Calculated properties

formula & space group & system & theory & remark & result \\
\hline
C$_{3}$Ge$_{12}$Sn & Pm & - & PBEsol & - & density of states within about 0.4 eV of the Fermi energy 0.167 states/eV per atom \\
BaSrCo4P8 & P4/mmm & +1% biaxial strain in the (001) plane & PBEsol & - & density of states within about 0.4 eV of the Fermi energy 0.566 states/eV per atom; average of the two in-plane principal stresses (tension taken as positive) 2.182 GPa \\
Mn5NiCo6 & Cmmm & - & PBEsol & - & density of states within about 0.4 eV of the Fermi energy 1.179 states/eV per atom; spin polarization near E$_{F}$ 23.33 %; max. atomic spin moment m$_{s}$ 2.762 μB \\
P$_{9}$S$_{2}$Se$_{4}$ & P$\bar{1}$ & - & BEEF-vdW & - & density of states within about 0.4 eV of the Fermi energy 0.232 states/eV per atom \\
BiTe$_{3}$Y$_{4}$ & P2/c & - & PBEsol & - & density of states within about 0.4 eV of the Fermi energy 0.502 states/eV per atom; energy relative to the ordered I4/mmm structure 1.253 meV/atom \\
Fe$_{11}$MnPd$_{2}$Pt$_{2}$ & Amm2 & -0.8% biaxial strain in the (100) plane & PBEsol & - & density of states within about 0.4 eV of the Fermi energy 1.125 states/eV per atom; spin polarization near E$_{F}$ -33.08 %; max. atomic spin moment m$_{s}$ 3.188 μB; strain energy 1.024 meV/atom; average of the two in-plane principal stresses (tension taken as positive) -1.749 GPa \\
AsGaNSb & Pmm2 & - & SCAN+rVV10 & doubtful & density of states within about 0.4 eV of the Fermi energy 0.289 states/eV per atom \\
Ba$_{3}$Ge$_{3}$Pb$_{2}$SbSr$_{3}$ & C2 & - & r2SCAN & - & density of states within about 0.4 eV of the Fermi energy 0.491 states/eV per atom \\
MnO$_{8}$Rh$_{2}$W & Cmmm & -3.6% biaxial strain in the (100) plane & revTPSS & - & density of states within about 0.4 eV of the Fermi energy 0.362 states/eV per atom; spin polarization near E$_{F}$ 6.60 %; max. atomic spin moment m$_{s}$ 2.603 μB \\
Ge$_{6}$SiSn$_{7}$ & R3m & - & LAK & - & density of states within about 0.4 eV of the Fermi energy 0.047 states/eV per atom \\
Bi$_{2}$InSe$_{4}$ & Pbam & on the lattice of InBi2S4 & PBEsol & - & density of states within about 0.4 eV of the Fermi energy 0.370 states/eV per atom \\
Co2Cu5Ni5 & C2/m & - & r²SCAN+rVV10 & - & density of states within about 0.4 eV of the Fermi energy 0.842 states/eV per atom; spin polarization near E$_{F}$ -60.29 %; max. atomic spin moment m$_{s}$ 2.047 μB \\
AgBi$_{2}$In$_{8}$ & C2/m & -1.2% biaxial strain in the (100) plane & r2SCAN & - & density of states within about 0.4 eV of the Fermi energy 0.427 states/eV per atom \\
B$_{8}$CrMo & Pmn2$_{1}$ & at 8 GPa & HSE06 & - & density of states within about 0.4 eV of the Fermi energy 0.062 states/eV per atom \\
GeNiPtSi$_{3}$ & Pm & - & r2SCAN & - & density of states within about 0.4 eV of the Fermi energy 0.278 states/eV per atom \\
Ag$_{2}$InS$_{2}$Se & Cc & +1% biaxial strain in the (001) plane & r2SCAN & doubtful: the average over energy may be far from the value at the Fermi level itself, and can even change the other way & density of states within about 0.4 eV of the Fermi energy 0.481 states/eV per atom \\
Ge$_{4}$Hf$_{3}$Ru$_{4}$ & Immm & - & EV93 & - & density of states within about 0.4 eV of the Fermi energy 0.643 states/eV per atom \\
NbPt$_{4}$Se$_{8}$Te$_{2}$ & P3m1 & at 1 GPa & r²SCAN+D3(BJ) & - & density of states within about 0.4 eV of the Fermi energy 0.320 states/eV per atom \\
ordered AuGaSe$_{1.75}$Te$_{0.25}$ & P3m1 & - & TM & - & density of states within about 0.4 eV of the Fermi energy 0.501 states/eV per atom \\
Au$_{8}$InSn$_{2}$ & C2/m & -0.75% biaxial strain in the (001) plane & LDA & - & density of states within about 0.4 eV of the Fermi energy 0.328 states/eV per atom \\
In$_{2}$Pu & Cmmm & +0.75% biaxial strain in the (100) plane & PBEsol+SOC & not the ground state & density of states within about 0.4 eV of the Fermi energy 1.933 states/eV per atom; max. atomic spin moment m$_{s}$ 4.752 μB; maximum absolute local orbital moment 2.340 μB \\
Co$_{2}$GaNi & P4/mmm & spins up-up-down-down & PBEsol & - & density of states within about 0.4 eV of the Fermi energy 1.357 states/eV per atom; max. atomic spin moment m$_{s}$ 1.238 μB; ΔE with respect to the parallel-spin start 44.46 meV per Co atom \\
As$_{5}$Ce & P2$_{1}$/m & - & HSE06 & - & density of states within about 0.4 eV of the Fermi energy 0.163 states/eV per atom; spin polarization near E$_{F}$ 5.91 %; max. atomic spin moment m$_{s}$ 0.974 μB \\
Co$_{4}$CuMnSn$_{2}$ & P4/mmm & -0.75% biaxial strain in the (001) plane & LDA & - & density of states within about 0.4 eV of the Fermi energy 1.083 states/eV per atom; spin polarization near E$_{F}$ -11.69 %; max. atomic spin moment m$_{s}$ 2.792 μB \\
Ba6MgZn2In3 & Immm & - & PBEsol & - & density of states within about 0.4 eV of the Fermi energy 0.750 states/eV per atom \\
Ga$_{2}$ScSe$_{6}$Y$_{3}$ & Cm & -0.8% biaxial strain in the (100) plane & r²SCAN+SOC & - & density of states within about 0.4 eV of the Fermi energy 0.467 states/eV per atom \\
ordered SrZn$_{2}$Sn$_{0.25}$Ge$_{0.25}$Si$_{1.5}$ & I$\bar{4}$2m & at 2.5 GPa & r2SCAN & - & density of states within about 0.4 eV of the Fermi energy 0.163 states/eV per atom \\
Au$_{2}$SbSn & Fd$\bar{3}$m & - & MS-PBEl & doubtful: the k-mesh, or the interpolation on it, may be too coarse & density of states within about 0.4 eV of the Fermi energy 0.411 states/eV per atom \\
Sc2GeTe & P3m1 & P3m1 order with 25% unlike pairs & HSE06 & - & density of states within about 0.4 eV of the Fermi energy 0.317 states/eV per atom \\
TiV2NbO8 & P2/m & at 2.5 GPa & MS-B86bl & - & density of states within about 0.4 eV of the Fermi energy 0.304 states/eV per atom; spin polarization near E$_{F}$ 96.24 %; max. atomic spin moment m$_{s}$ 1.433 μB \\
Al$_{2}$Co$_{6}$Mg$_{3}$Si & Immm & at 4.5 GPa & r2SCAN & - & density of states within about 0.4 eV of the Fermi energy 0.395 states/eV per atom \\
Al$_{5}$GaIr$_{6}$ & Cmmm & - & HSE06 & - & density of states within about 0.4 eV of the Fermi energy 0.212 states/eV per atom \\